Within r2SCAN ΔSCF on r2SCAN+rVV10 geometries, an O atom (in Cl3H2HfO3Zr; bonded to H, Zr and Hf) of the adsorbed product of the step Zr-O-H* + HfCl4 → Zr-O-HfCl3* + HCl (earlier: ZrCl4 binds at O-H and loses Cl as HCl, then H2O replaces the grafted group's Cl with OH, releasing HCl (three times)) on (101)-oriented α-cristobalite SiO₂ with a single-silanol surface concentration of 4.9 × 10¹⁴ cm⁻² (coverage 0.61 per nm²) (remark: its lab check passed, but had no case like this; the product may have lower forms) is found to have an O 1s core-level binding energy (CLBE, from the surface's pre-adsorption vacuum level, aligned to one measured peak) of 538.48 eV, a ΔBE(O 1s) vs. the substrate peak of 0.51 eV, an O 1s core-level shift excluding final-state screening, relative to the same line of the substrate of 0.70 eV and a final-state contribution to the O 1s core-level shift relative to the substrate peak of -0.19 eV.
A F-on-O substitution in monoclinic ZrO₂ (threefold O site, charge +1, no free-carrier scattering, 1e20 defects/cm³, averaged over directions) was studied in PBEsol (partly with r2SCAN force constants) + T-matrix and Boltzmann transport (remark: the same calculation in r2SCAN missed its lab check on dopants that give free carriers; the defect's scattering is probably a little low; the host's anharmonic force constants fit less well than usual), where its κ_L (300 K, defect IFC perturbation only) equals 10.4 W/mK.
Within r2SCAN+rVV10, the (0001) surface of β-Si₃N₄ at initial F and NH coverages of 6.0 and 6.0 nm⁻², respectively, after substitution of 3 F for each of 1.3 N atoms per nm² (1.50 nm² cell) (remark: a rebuilt layer, which a real surface needn't reach) is found to have a number of broken back bonds per cell of 1.
Within RPBE//rev-vdW-DF2, cyclo-C(C)CCHCHCH_ads at the Ru(0001) surface (remark: the same calculation in rev-vdW-DF2 missed its lab check) is found to have a formation energy relative to CH₄(g) and H₂(g) of 8.22 eV.
An O atom (neighbours Zn at 1.95 Å (which has 4 O), Zn at 1.98 Å (5 O), Zn at 2.03 Å (4 O), In at 2.17 Å (5 O); 2.93 Å from the defect) at an O vacancy (charge +1; the missing O was bonded to 1 In, 1 Ga and 2 Zn; nearest metals Ga at 1.6 Å, In at 2.1 Å, Zn at 2.2 Å, Zn at 2.9 Å and Zn at 2.9 Å) in amorphous In-Ga-Zn oxide (In:Ga:Zn = 5:1:6) was studied in HSE06 on r2SCAN geometries (remark: not checked against measurements; a learned potential made the glass; it may ionize in a larger cell; this form is never the stable one in HSE06), where its ¹⁷O a_iso equals -55.3 MHz, its principal ¹⁷O hyperfine coupling constant of smallest magnitude equals -41.3 MHz, its principal ¹⁷O HFCC (middle in magnitude) equals -41.6 MHz and its largest-magnitude principal value of the ¹⁷O hyperfine tensor equals -83.0 MHz.
the gas-phase reaction CoCl2(OMe2) → CoCl2 + Me2O was studied in PBE0-D3(BJ) (remark: this method missed its lab check), where its enthalpy of bond dissociation at 298 K equals 76.0 kJ/mol and its reaction entropy at 298 K and 1 bar equals 125 J/(mol K).
Within r2SCAN-D4//ωB97X-D3(BJ), gaseous SiBrI3 (name: bromotriiodosilane) (remark: this method's mean absolute error is over its lab check's limit) is found to have a first vertical ionization energy of 8.94 eV.
Within DFT-r2SCAN, an O atom (bonded to 3 Ga; 3.52 Å from the defect) at an O vacancy holding two H (charge 0; as two H on metals; the missing O was bonded to 2 Ga and 2 Zn; nearest metals Zn at 1.8 Å, Ga at 2.0 Å, Ga at 2.1 Å, Zn at 2.3 Å and Ga at 3.3 Å) in amorphous Ga-Zn oxide (Ga:Zn = 5:1) (remark: not checked against measurements; a learned potential made the glass; with the core hole its sign may differ) is found to have an initial-state O 1s core-level shift (CLS) from the mean O binding energy in the defect-free film of -0.17 eV and an O 1s BE shift (initial state only, same atom, defective minus pristine) of -0.09 eV.
the gas-phase reaction LaCl2(NMe2) → LaCl2 + NMe2 was studied in ωB97M(2)//PBE0-D3(BJ) (remark: not checked against measurements), where its enthalpy of bond dissociation at 298 K equals 367.7 kJ/mol.
Within LAK on r2SCAN geometries, a Zn atom (bonded to 4 O; 2.65 Å from the defect) at interstitial H (charge -1; as a hydroxyl; nearest metals Ga at 2.5 Å, Zn at 2.7 Å, In at 2.8 Å, Ga at 3.4 Å and Zn at 3.6 Å) in amorphous mixed oxide of indium, gallium and zinc in the atomic proportions 1:1:4 (remark: such values missed their lab check; a learned potential made the glass; metals trap two of the electrons, and in HSE06 such forms are almost never as stable as charge +1; includes a lasting rearrangement of the glass) is found to have a ⁶⁷Zn NMR quadrupolar coupling parameter C_Q of 31.8 MHz.
Within DD-RSH-CAM, a Sb-on-As substitution in monoclinic As₂Te₃ (on the 4i site with 3 Te neighbours at a mean 2.67 Å) (remark: this method missed its lab check) is found to have an only thermodynamically stable charge state of 0.00 e.
the surface step CH₃OH* + F* → CH₃O* + HF* on an Mo(110) slab carrying 10.7 preadsorbed F atoms per nm² (1.12 nm² cell) was studied in r2SCAN+rVV10//rev-vdW-DF2 (remark: the same calculation in rev-vdW-DF2 missed its lab check on clean surfaces' barriers; the layer has a lower arrangement that the search missed), where its coverage-induced shift of the transition-state energy from its clean-surface value, both relative to the gas phase equals -0.02 eV.
The reaction Ru(cymene)(chd) → C16H21Ru* + H* (by C-H scission; Ru(cymene)(chd) = (1,3-cyclohexadiene)(p-cymene)ruthenium) on model native oxide of W: a-WO₃, 4.1 OH nm⁻² (1.46 nm² cell, gas at 10 Pa) was studied in transition-state theory on HSE06-D3(BJ)//r2SCAN+rVV10 (remark: r2SCAN+rVV10 missed its lab check on sticking probabilities; a lower path may exist; an electron probably moves on adsorption; its electronic state is in doubt; one patch of a glass that a learned potential made; the adsorbed molecule is an ion; with estimated vibrations), where its log10(k/s⁻¹) from the adsorbed state at 250 °C equals 0.5.
Within DFT-r2SCAN, an O atom (bonded to 2 In, 1 Ga and 1 Zn; 3.85 Å from the defect) at an O vacancy holding one H (charge -1; as H on metal; the missing O was bonded to 2 Ga and 1 Zn; nearest metals Zn at 1.4 Å, Ga at 1.4 Å, Ga at 2.0 Å, Zn at 3.4 Å and Zn at 3.7 Å) in non-crystalline InGaZnO₄ formed by cooling at 3 kelvin per picosecond (remark: such values missed their lab check; a learned potential made the glass; it may ionize in a larger cell; metals trap two of the electrons, and in HSE06 such forms are almost never as stable as charge +1) is found to have a ¹⁷O quadrupole coupling constant (C_Q) of 1.75 MHz and an electric-field-gradient (EFG) asymmetry η of 0.79.
Within r2SCAN+rVV10//rev-vdW-DF2, a single Cl atom bound to the Si-terminated tetragonal MoSi₂(112) slab already carrying 19.4 Mo adatoms per nm² (1.24 nm² cell) (remark: the same calculation in rev-vdW-DF2 missed its lab check on clean surfaces; the surface itself rearranges; the layer rearranges into a lower form than its reference) is found to have a chemisorption or physisorption energy (negative if bound) of -5.14 eV and a ΔE_ads relative to the clean surface (positive = weaker adsorption) of -1.27 eV.
Within r2SCAN-D4//ωB97X-D3(BJ) (ωB97X-V for some structures), the gas-phase oxidative addition MoCp(CO)(NO) + H2 → MoH2Cp(CO)(NO) (remark: the same calculation in ωB97M-V missed its lab check on activation energies) is found to have a transition-state enthalpy at 298 K (relative to the separated reactants, quintet path, step 1 of 2) of 183.4 kJ/mol.
Within r2SCAN-D4//ωB97X-D3(BJ), the gas-phase dissociative electron attachment e⁻ + GeF3Cl → GeF3 + Cl⁻ (remark: not checked against measurements) is found to have a thermochemical threshold E_th(0 K) of 0.35 eV.
Within PBEsol on rescaled r2SCAN geometries, F trapped at a vacancy of Ti in TiN (space group Fm-3m) (F next to 3 Ti and 4 N, including the vacancy's formation, F taken from HF with release of H2, removed Ti referred to the pure element) (remark: not checked against measurements) is found to have an E_sol (no ZPE) of 7.17 eV and a solution energy including r2SCAN zero-point energy of 7.14 eV.
the gas-phase reaction Co(acac)(C2H4)2 + H2 → CoH(C2H4)2 + Hacac (acac: acetylacetonato) was studied in transition-state theory on r2SCAN-D4//PBE0-D3(BJ) (remark: not checked against measurements; the saddle lies below the separated products; a ground state's spin is unsure; oxidative addition wasn't searched), where its lg(k′/s⁻¹) at 200 °C and 100 Pa coreactant partial pressure, pseudo-first-order equals -7.2, its lg(k′/s⁻¹) at 300 °C and 100 Pa coreactant partial pressure, pseudo-first-order equals -5.2 and its lg(k′/s⁻¹) at 400 °C and 100 Pa coreactant partial pressure, pseudo-first-order equals -3.8.
Within r2SCAN+rVV10//rev-vdW-DF2, CHCHC(ads) → CHC(ads) + CH(ads) on PtSi(011) with Si termination, axes b < a < c (remark: not checked against measurements; the surface itself rearranges) is found to have a reaction energy E_rxn, non-interacting separate adsorbates of 0.56 eV.
A free-standing 1.49 nm thick (001) film of TiSi2 (space group Fddd) (with a the shortest axis and c the longest, 7 atomic layers) was studied in RPBE on rescaled r2SCAN geometries (remark: this method missed its lab check on elements' work functions), where its work function equals 3.54 eV.
Within HSE06-D3(BJ)//r2SCAN+rVV10, the reaction [C4H9S]* + MoO2Cl2 → Cl* + [C4H9S]MoO2Cl at a full inhibitor layer of butanethiol (bound by BuSH + OH* → C4H9S* + H2O; 4.1 per nm²), less one molecule per cell, on amorphous MoO₃ with an OH density of 4.1 nm⁻², as a model of native Mo oxide (1.46 nm² cell) (remark: not checked against measurements; its electronic state is in doubt; one patch of a glass that a learned potential made) is found to have a reaction energy from the separated reactants to the separated products of -0.16 eV.
Within r2SCAN on r2SCAN+rVV10 geometries, a surface O atom (bonded to H and 2 Ti, and to Mo of the adsorbate; 1.3 Å below the adsorbate-free surface's top heavy atom) beside the adsorbed product of the step O-H* + MoO2Cl2 → O-MoO2Cl* + HCl on surface-hydroxylated anatase TiO₂(001) (4.7 OH_t/nm²) (coverage 0.78 per nm²) (remark: the real surface's full reconstruction is left out; the product may have lower forms) is found to have an initial-state Bader charge of O (no core hole) of -1.31 e and a q_Bader(O) with the core hole (hole charge included) of -0.90 e.
The C-vacancy pair (C_O–V_O) in baddeleyite-type HfO₂ (charge +1, spin 1/2, on the O site with 4 Hf at a mean 2.20 Å and the O site with 3 Hf at a mean 2.08 Å, about C1 symmetry, nucleus: Hf with 5 O at 2.04 to 2.17 Å and 1 C at 2.16 Å, 2.16 Å from the atom with the most spin) was studied in PBEsol on HSE06 geometries (remark: this charge is never the stable one; the isotropic part lacks core polarization), where its isotropic hyperfine coupling constant of ¹⁷⁷Hf equals 15.6 MHz and its axial hyperfine constant b of hafnium-177 with A∥ = a + 2b equals 4.14 MHz.